Task: estimate the GAM result for tetragonal TiNb2CN2 (space group I4/mmm, No. 139).
Answer: formation energy per atom -0.4 eV atom⁻¹

Q: What does HSE06 hybrid DFT give for A15 trimolybdenum silicide (space group Pm-3n, No. 223) (remark: without LO-TO splitting)?
A: The highest-frequency Γ mode without LO–TO splitting is 347 cm-1.